rev-vdW-DF2 + harmonic transition-state theory gives C diffusion toward the bulk at the Rh(111) surface (1.8 C/nm², most stable site at depth ≤ 2.15 Å → most stable site at 2.15–4.3 Å depth) a log10 k (k in s⁻¹) at 200 °C of -15.1, a log10 k (k in s⁻¹) at 300 °C of -10.2 and a log10 k (k in s⁻¹) at 400 °C of -6.8.

ωB97M-V//ωB97X-D3(BJ) gives gas-phase ligand exchange between TiBr₄ and SiCl₄ to form TiBr₃Cl and SiBrCl₃ an Eckart tunneling coefficient of the highest-lying transition state at 100 °C of 1, an Eckart tunneling coefficient of the highest-lying transition state at 200 °C of 1, an Eckart tunneling coefficient of the highest-lying transition state at 300 °C of 1 and an Eckart tunneling coefficient of the highest-lying transition state at 400 °C of 1.

RPBE//rev-vdW-DF2 predicts that the reaction Si2Cl6* → SiCl2SiCl3* + Cl* on Si-terminated tetragonal MoSi2(112) (remark: the saddle is mainly another motion than the bond's breaking; the reactant is unbound in this method, so this means little) has a barrier height from the adsorbed reactant to the transition state of 0.79 eV.

LDA on r2SCAN+rVV10 geometries gives a vacuum-separated Hf₀.₅Zr₀.₅O₂ (1̄11) slab containing 6 cation layers and constructed from the monoclinic structure (space group P21/c) (alternating Hf and Zr planes, bare surfaces) (remark: not checked against measurements) a surface energy per unit area (mean of both faces) of 1.34 J/m², a ΔE vs. bulk monoclinic (P21/c) of 306.4 meV per cation and an absolute difference in E_vac between the top and bottom surfaces of 0.01 eV.

r²SCAN gives an O atom (bonded to 3 Ga and 1 Zn; 2.67 Å from the defect) at an O vacancy holding one H (charge -1; as H on metal; the missing O was bonded to 1 Ga and 3 Zn; nearest metals Ga at 1.6 Å, Zn at 1.6 Å, Ga at 2.0 Å, Ga at 3.2 Å and Ga at 3.3 Å) in a-InGaZnO (In:Ga:Zn = 1:3:2) (remark: such values missed their lab check; a learned potential made the glass; it may ionize in a larger cell; metals trap two of the electrons, and in HSE06 such forms are almost never as stable as charge +1) an oxygen-17 quadrupolar coupling C_Q of -2.26 MHz and an electric field gradient asymmetry parameter of 0.53.

HSE predicts that an O atom (bonded to 1 Si at 1.62 Å and 1 In at 2.09 Å with an angle of 125°; 0.8 Å into the amorphous InGaZnO4 from the interface) in a stack of bilayer of a-SiO₂ on top of a-InGaZnO₄ (remark: one small model of the interface) has a ground-state IAO charge of O of -0.89 e.

r²SCAN predicts that a freestanding nanowire (growth direction [100], diameter 1.46 nm) of RhAl (space group Pm3̄m, cubic) (38 atoms per unit cell, composition Al₁₉Rh₁₉) has a broken-bond fraction of the ideal bulk-truncated structure (bulk bonds ≤ 3.09 Å) of 17 % and a fraction of undercoordinated atoms in the ideal bulk-cut structure of 58 %.

ωB97X-D3(BJ) predicts that the gas-phase protonolysis TS for MoF₆ + (CH₃)₃CNH₂ → Mo((CH₃)₃CNH)F₅ + HF (on the singlet potential energy surface) has a magnitude of the imaginary vibrational frequency of 257 cm-1 and a Hirshfeld partial charge summed over the first reactant's atoms of -0.14 e.

transition-state theory on r2SCAN+rVV10 predicts that the reaction [C6H4N3]* + MoO2Cl2 → Cl* + [C6H4N3]MoO2Cl at a full inhibitor layer of benzotriazole (bound by benzotriazole + NH2* → C6H4N3* + NH3; 3.4 per nm²) on a-Si₃N₄ slab terminated by NH₂ (4.3 nm⁻²) and NH (4.3 nm⁻²) (1.16 nm² supercell, gas pressure 10 Pa) (remark: not checked against measurements; an unconfirmed saddle; its edge-sharing tetrahedra may be unusually reactive; one patch of a glass that a learned potential made; the slab has a lower form; with estimated vibrations) has an Arrhenius parameter Ea for the rate constant from the adsorbed state at 400 °C of 1.61 eV, a base-10 logarithm of the Arrhenius A factor for reaction from the adsorbed precursor state in s⁻¹ at 400 °C of 13.2, a log k (base 10, k in s⁻¹) for the surface reaction from the adsorbed state at 400 °C of 1.2, a log10 kr (reverse reaction, kr in s⁻¹) at 400 °C of 9.6 and a log10 of the reaction probability per impingement at T = 400 °C of -10.5.

HSE06 on r2SCAN geometries gives an O atom (neighbours Ga at 1.81 Å (which has 4 O), Zn at 2.04 Å (4 O), Zn at 2.14 Å (4 O), In at 2.15 Å (6 O); 2.49 Å from the defect) at interstitial H (charge -1; as H on metal; nearest metals Zn at 1.7 Å, Zn at 1.7 Å, Ga at 2.5 Å, Zn at 3.0 Å and Ga at 3.2 Å) in a-InGaZnO (In:Ga:Zn = 1:1:2) (remark: such values missed their lab check; a learned potential made the glass; usually not the lowest form at this charge; the sign means little, as η is near 1) an oxygen-17 quadrupolar coupling C_Q of -4.14 MHz and an electric field gradient asymmetry parameter of 0.98.

r2SCAN on HSE06 geometries gives Nᵢ–Oᵢ in 4H-SiC (4H phase, 0 charge state, spin-1/2 state, near-Cs symmetry) (remark: this charge is never the stable one) a total spin population on the C atoms of 0.39 electrons, a total spin population on the N atoms of 0.34 electrons, a total spin population on the O atoms of 0.08 electrons and a total spin population on the Si atoms of 0.19 electrons.

GGA-PBEsol gives strontium-doped HfO₂ in the polar Pca2_1 phase, Sr on 6.25% of cation sites with compensating V_O on 3.12% of O sites (coherently strained (001) film, -2% biaxial, disorder represented by one Hf₃₀Sr₂O₆₂ quasirandom cell, single ferroelectric domain, 1-axis long, 3-axis parallel to the fluorite-referenced polarization) (remark: not checked against measurements) an elastic stiffness C11 of 399 GPa, an elastic stiffness C22 of 340 GPa, an elastic stiffness C33 of 376 GPa, an elastic stiffness C23 of 132 GPa, an elastic stiffness C13 of 135 GPa and an elastic stiffness C12 of 173 GPa.

r2SCAN-D4/SMD//B3LYP-D4 predicts that the oxidative attack of ClO⁻ on the Si–Si bond of the SiH₂(SiH₃)–SiH₃ cluster model of Si in water (stepwise oxidation mechanism, 3 additional explicit waters, etchant concentration 1 mol/L) (remark: this method missed its lab check) has a reactant-complex free energy at 25 °C, referenced to the free reactants of 39.8 kJ/mol, a Gibbs free energy of the first transition state (Si-O bond formation) relative to the separated reactants at 25 °C of 52.8 kJ/mol, a Gibbs free energy of the intermediate (adduct) relative to the separated reactants at 25 °C of 42.2 kJ/mol, a Gibbs energy of the second transition state relative to the separated reactants (Si-O forms, Si-Si breaks and O-Cl breaks, 25 °C) of 36.6 kJ/mol and a G_rel of the product complex (25 °C, reference: infinitely separated reactants) of -427.0 kJ/mol.

B3LYP-D4/C-PCM gives the second transition state in the aqueous cleavage of the Si-H bond of Si(OH)F2-H by OH⁻ (3 further explicit waters, etchant at 1 mol/L, associative path; at this point: Si-H breaks) a length of the Si–H bond to the leaving group of 2.451 Å and a magnitude of the imaginary vibrational frequency of 312 cm-1.

DD-r2SCAN gives Sn_{Hf}–v_{O} in baddeleyite-type HfO₂ (O site in a shell of 3 Hf, mean radius 2.08 Å, charge states +2 and +1 with net moments of 0 μB and 1 μB respectively, the +2 state being metastable) (remark: one charge is never the lowest (negative U); the host also self-traps holes; such values missed their lab check) an emission FWHM at 0 K for hole capture in charge state +1 of 0.55 eV.

HSE06 ΔSCF on r2SCAN+rVV10 geometries gives a B atom (bonded to 3 Cl, and to O of the surface) of intact adsorbed BCl3 on α-cristobalite SiO2(101) with 2.4 OSiMe3 and 2.4 OH per nm² (coverage 0.61 per nm²) (remark: not checked against measurements; one of several forms of this termination; at best metastable, as a reacted form is lower) a B 1s core-level shift with respect to B bound to 3 Cl atoms in gaseous BCl₃ of -1.69 eV.